First-principles data

formula & symmetry & case & functional & remark & result \\
\hline
Mg3Cd5Se16 & P1 & temperature: 600, bands: hse06, carriers: holes, doping: 19 & phonons at Γ and the response to a field (r2SCAN+rVV10) & - & DC dielectric constant specified in the AMSET settings 13.1; effective polar optical phonon energy 21 meV \\
HfScAs$_{2}$ & No. 123 & spin-orbit: if heavy & the bands' velocities (r2SCAN, with PBEsol's spin-orbit correction) & - & plasma frequency (r2SCAN, with any SOC correction) 5.15 eV \\
Sb$_{6}$Te$_{2}$Se & No. 164 & temperature: 300 & Boltzmann equation in r2SCAN+rVV10 & - & mean relative phonon linewidth at 300 K (dispersion-corrected r2SCAN) 1.9 %; off-diagonal share of the lattice thermal conductivity at 300 K from r2SCAN Boltzmann transport 2.66 % \\
GeSe$_{2}$ & No. 122 & - & HSE06 hybrid DFT & - & V/N 28.7 Å^3/atom \\
GaAl3N4 & P-43m & (221) surface & r2SCAN meta-GGA & may be polar & specific surface energy 3.19 J m⁻² \\
FeCa$_{4}$O$_{5}$ & No. 12 & - & r2SCAN+U & - & ρ 3.79 g cm⁻³; energy relative to competing phases 38 meV per atom \\
HfTi4Mo3 & R-3m & (11-20) surface & r2SCAN meta-GGA & - & specific surface energy 2.18 J m⁻² \\
TaTi$_{6}$Gd$_{9}$O$_{28}$ & No. 1 & - & r2SCAN meta-GGA & - & minimum optical phonon frequency at q = 0 35 cm^-1 \\